- rock-salt aluminum nitride, -1.5% [001] uniaxial strain: MN12-L reciprocal of the direction-averaged inverse hole effective mass 0.643 m₀